{"compound": "BaPb2F6 (barium lead fluoride)", "space_group": "P-62c, no. 190", "method": "HSEsol", "calculated least direct gap [eV]": 5.64, "calculated band gap with spin-orbit coupling [eV]": 4.91, "density [g/cm³]": 7.79, "energy above competing phases [meV/atom]": 36}
{"compound": "BiF5 (bismuth pentafluoride)", "space_group": "Immm, no. 71", "method": "r2SCAN+D4", "net moment [μB/atom]": 0.00}
{"compound": "Na3La2(BO3)3", "space_group": "Amm2", "method": "r2SCAN meta-GGA", "net moment [μB/atom]": 0.00}
{"compound": "Li3FeN2", "space_group": "Cm", "method": "r2SCAN meta-GGA", "largest atomic moment [μB]": 3.14, "magnetisation [T]": 0.00, "lead of parallel spins over the best other order [meV per magnetic atom]": -581.7}
{"compound": "Sr7Co2O10 (strontium cobalt oxide)", "space_group": "Immm, no. 71", "system": "double counting: following, kelvin: 600", "method": "PBEsol+DMFT at 600 K, paramagnetic", "paramagnet's gap by DMFT [eV]": 1.5, "paramagnet's largest lasting local moment along one axis by DMFT [μB]": 3.6, "largest instantaneous local moment along one axis by DMFT [μB]": 3.65}
{"compound": "Cu2AlBS4", "space_group": "Pmn21, no. 31", "method": "r2SCAN meta-GGA", "energy of formation [eV/atom]": -0.68}
{"compound": "Ti2TlCBi2", "space_group": "P63/mmc, no. 194", "method": "r2SCAN meta-GGA", "volume [Å³/atom]": 21.3}
{"compound": "ScHfTi2N5 (scandium hafnium titanium nitride)", "space_group": "Cm, no. 8", "method": "r2SCAN meta-GGA", "energy of formation [eV/atom]": -1.83}
{"compound": "AgBa2NbO6 (silver barium niobium oxide)", "space_group": "I4/m, no. 87", "method": "r2SCAN+rVV10", "density [g/cm³]": 6.65, "energy above competing phases [meV/atom]": 55, "cohesive energy [eV/atom]": 5.60}
{"compound": "FeAu", "space_group": "P4/mmm", "method": "PBEsol with spin-orbit coupling in second variation", "orbital moment of the most magnetic atom in PBEsol [μB]": 0.066}
{"compound": "Ta5W2Re2Sn", "space_group": "R-3m", "method": "r2SCAN meta-GGA", "calculated band gap [eV]": 0.00}
{"compound": "LiCN", "space_group": "I4mm", "method": "r2SCAN meta-GGA", "density [g/cm³]": 1.39, "cohesive energy [eV/atom]": 4.93, "measured": "LiCN (Pnma): density = 1.075 g/cm³ (298 K)"}